Simulation summary

HfZrNbN3 (P63mc) | DFT (PBEsol) | volume: 11.2 Å³ per atom